{"compound": "hydroxylated m-HfO2(-111) with terminal and bridging OH coverages of 2.3 and 2.3 nm⁻²", "system": "F atom (in C2F3O2; bonded to C; one of 3 alike) of reacted CF3COOH (split into C2F3O2 (on Hf) and H (on O)), coverage 0.76 per nm²", "method": "PBEsol ΔSCF on r2SCAN+rVV10 geometries", "remark": "not checked against measurements; other products may be lower", "core-level F 1s binding-energy shift (relative to F bonded to C in gaseous CF3COOH) [eV]": -1.07}
{"compound": "silylated SiO2 (α-cristobalite, (101) face) with 2.4 –OSi(CH₃)₃ and 2.4 residual OH per nm²", "system": "F atom (bonded to C of the surface; accepting an H bond from O) of reacted XeF2 (split into Xe (with no bond to the surface), F (on Si) and CH3F (with CH3 from the slab, with no bond to the surface)), coverage 0.61 per nm²", "method": "r2SCAN ΔSCF on r2SCAN+rVV10 geometries", "remark": "not checked against measurements; one of several forms of this termination; other products may be lower", "core-level F 1s binding-energy shift (relative to F bonded to Xe in gaseous XeF2) [eV]": 0.29, "initial-state part of the F 1s shift (relative to F bonded to Xe in gaseous XeF2) [eV]": 0.08, "final-state (screening) part of the F 1s shift (relative to F bonded to Xe in gaseous XeF2) [eV]": 0.21}